First-principles data

hexagonal diamond tin by DFT-PBEsol => D(E) averaged from about 0.2 eV below to about 0.2 eV above EF 0.053 states/eV per atom
Ni3Sb (Pmmn) by DFT-PBE => D(E) averaged from about 0.2 eV below to about 0.2 eV above EF 0.720 states/eV per atom
PbSiGe2 (P3m1), -2.25% uniaxial strain along [0001] by DFT-r2SCAN => D(E) averaged from about 0.2 eV below to about 0.2 eV above EF 0.086 states/eV per atom, energy difference ΔE with respect to the unstrained lattice 4.951 meV per atom, uniaxial stress (tension positive) -2.710 GPa
Pb3C2Ge (P3m1), +4.5% uniaxial strain along [0001], other dimensions held by r2SCAN+rVV10 => D(E) averaged from about 0.2 eV below to about 0.2 eV above EF 0.269 states/eV per atom
GaBBi2 (P3m1) by DFT-PBE => D(E) averaged from about 0.2 eV below to about 0.2 eV above EF 0.234 states/eV per atom, avg. Fermi velocity vF 4.358 10⁵ m/s
Ga2Se2Te (R3m) by rev-vdW-DF2 => D(E) averaged from about 0.2 eV below to about 0.2 eV above EF 0.303 states/eV per atom
AlCu (P-1) by DFT (LDA) => D(E) averaged from about 0.2 eV below to about 0.2 eV above EF 0.214 states/eV per atom
TlInTe3 (R3m) by DFT-PBE => D(E) averaged from about 0.2 eV below to about 0.2 eV above EF 0.499 states/eV per atom
Co2PtCu4 (R3m), -3.6% biaxial strain in the (0001) plane, other dimensions held by DFT-PBE => D(E) averaged from about 0.2 eV below to about 0.2 eV above EF 0.709 states/eV per atom, degree of spin polarisation around EF -55.06 %, largest atomic spin magnetic moment 1.612 μB
Ba2InVO6 (P4/mmm) by DFT-PBEsol => D(E) averaged from about 0.2 eV below to about 0.2 eV above EF 0.082 states/eV per atom, GH 81.91 GPa, Young's modulus (Voigt–Reuss–Hill average) 205.8 GPa, elastic stiffness constant C11 260.1 GPa, elastic stiffness constant C12 91.93 GPa, elastic stiffness constant C13 82.62 GPa
ordered Sn2.5Ge0.5C2 (Imm2) by DFT-PBEsol (remark: doubtful: the k-mesh, or the interpolation on it, may be too coarse) => D(E) averaged from about 0.2 eV below to about 0.2 eV above EF 0.088 states/eV per atom
Sr2IrSnO6 (P4/mmm) by DFT-PBEsol => D(E) averaged from about 0.2 eV below to about 0.2 eV above EF 0.397 states/eV per atom, largest atomic spin magnetic moment 0.329 μB
Si2CGe (R3m) by DFT-PBEsol => D(E) averaged from about 0.2 eV below to about 0.2 eV above EF 0.193 states/eV per atom
antifluorite magnesium stannide (Fm-3m), at 1 GPa by DFT (LDA) => D(E) averaged from about 0.2 eV below to about 0.2 eV above EF 0.068 states/eV per atom
TiTaCV (R3m) by DFT (LDA) => D(E) averaged from about 0.2 eV below to about 0.2 eV above EF 1.038 states/eV per atom, avg. Fermi velocity vF 2.597 10⁵ m/s
LiAuTaI6 (R3) by DFT (LDA) => D(E) averaged from about 0.2 eV below to about 0.2 eV above EF 0.642 states/eV per atom
D022 VPt3 (I4/mmm), -3% uniaxial strain along [110], other dimensions held by DFT-PBEsol => D(E) averaged from about 0.2 eV below to about 0.2 eV above EF 0.899 states/eV per atom, avg. Fermi velocity vF 3.231 10⁵ m/s, degree of spin polarisation around EF 23.82 %, largest atomic spin magnetic moment 0.467 μB, uniaxial stress (tension positive) -17.36 GPa; vs measured: unstrained VPt3 (phase not stated): ordered moment 1 μB (for V, 1.7 K, atomically ordered)
ScBi2RuO6 (R3) by DFT-PBEsol => D(E) averaged from about 0.2 eV below to about 0.2 eV above EF 0.480 states/eV per atom, degree of spin polarisation around EF -95.71 %, largest atomic spin magnetic moment 0.747 μB
Mg2ScTa (Pmm2), +2.4% biaxial strain in the (001) plane by DFT (LDA) => D(E) averaged from about 0.2 eV below to about 0.2 eV above EF 0.848 states/eV per atom, energy difference ΔE with respect to the unstrained lattice 7.756 meV per atom, mean in-plane stress (negative in compression) 2.938 GPa
Au3CuSn4 (P-3m1) by WC => D(E) averaged from about 0.2 eV below to about 0.2 eV above EF 0.350 states/eV per atom
Mn2Pt3Ni3 (P4mm), +3% uniaxial strain along [100] by DFT-PBEsol => D(E) averaged from about 0.2 eV below to about 0.2 eV above EF 1.026 states/eV per atom, degree of spin polarisation around EF 14.99 %, largest atomic spin magnetic moment 3.431 μB, energy difference ΔE with respect to the unstrained lattice 6.553 meV per atom, uniaxial stress (tension positive) 5.505 GPa
Pb2NbTiO6 (P4/mmm), +2.4% biaxial strain in the (110) plane by DFT-PBE (remark: doubtful: the k-mesh, or the interpolation on it, may be too coarse) => D(E) averaged from about 0.2 eV below to about 0.2 eV above EF 0.237 states/eV per atom
NiRu (Pmm2), on the lattice of NiFe by DFT-r2SCAN => D(E) averaged from about 0.2 eV below to about 0.2 eV above EF 1.077 states/eV per atom
HfTa2MoC4 (R3m) by SCAN => D(E) averaged from about 0.2 eV below to about 0.2 eV above EF 0.310 states/eV per atom
ThRu2Pb2 (I4/mmm) by DFT (LDA) => D(E) averaged from about 0.2 eV below to about 0.2 eV above EF 0.556 states/eV per atom
CdMnO2 (R-3m), +1.2% biaxial strain in the (0001) plane by AM05 (remark: doubtful) => D(E) averaged from about 0.2 eV below to about 0.2 eV above EF 0.155 states/eV per atom, degree of spin polarisation around EF 85.10 %
FePtSb (P-62m) by DFT-PBEsol => D(E) averaged from about 0.2 eV below to about 0.2 eV above EF 1.259 states/eV per atom, degree of spin polarisation around EF -62.78 %, largest atomic spin magnetic moment 2.572 μB
Ir2PtNiGe4 (Pm) by DFT-r2SCAN => D(E) averaged from about 0.2 eV below to about 0.2 eV above EF 0.190 states/eV per atom
PbGe (P63/mmc) by DFT-r2SCAN => D(E) averaged from about 0.2 eV below to about 0.2 eV above EF 0.555 states/eV per atom, avg. Fermi velocity vF 10.25 10⁵ m/s, relative energy vs. the I-4m2 polymorph 13.27 meV per atom
TaTi2VSi4 (Pmm2), at 4 GPa by LAK => D(E) averaged from about 0.2 eV below to about 0.2 eV above EF 0.476 states/eV per atom
Ba2BiPbO6 (C2/m) by revPBE => D(E) averaged from about 0.2 eV below to about 0.2 eV above EF 0.116 states/eV per atom
TaReS4 (P-6m2) by DFT (LDA) => D(E) averaged from about 0.2 eV below to about 0.2 eV above EF 0.733 states/eV per atom, largest atomic spin magnetic moment 0.000 μB